Calculated properties

According to r2SCAN meta-GGA, orthorhombic SrV2O6 in Pnma has a formation energy from the elements of -2.82 eV atom⁻¹.